Calculated properties

At the SevenNet-l3i5 (machine-learned potential) level, Sr3MgNb2O9 [P-3m1] shows a formation energy of -2.86 eV per atom.
According to SevenNet-l3i5 (machine-learned potential), MgHf2O5 [Cmcm] has a formation energy of -3.33 eV per atom.
At the PBE level, BeLu2P2S [P-6m2] shows a formation energy of -0.98 eV per atom.
At the PBE level, V2RhPd2Sn [P-3m1] shows a formation energy of -0.18 eV per atom.
According to PBEsol, Mg2Co3O5 [I-4m2] has a formation energy of -1.46 eV per atom.
At the PBE level, V7Fe2Au2Ga [Pmmm] shows a formation energy of -0.07 eV per atom.
According to rev-vdW-DF2, SbB2N3 [P-3m1] has a formation energy of 0.00 eV per atom.
According to PBE, Hf2ZrMoC4 [C2/m] has a formation energy of -0.73 eV per atom.
According to SCAN, V2HfMoSe8 [Cmmm] (remark: doubtful: it includes the strain energy of another functional's geometry) has a formation energy of -0.71 eV per atom.
According to r2SCAN, Co3Au3Al2 [Fmmm] (remark: doubtful: it includes the strain energy of another functional's geometry) has a formation energy of -0.09 eV per atom.
At the MACE-MPA-0 (machine-learned potential) level, P5I2 [R-3m] (remark: doubtful: it includes the strain energy of another functional's geometry) shows a formation energy of 0.25 eV per atom.
According to r2SCAN, Sc2AlN3 [P-3m1] (remark: doubtful: it includes the strain energy of another functional's geometry) has a formation energy of -1.90 eV per atom.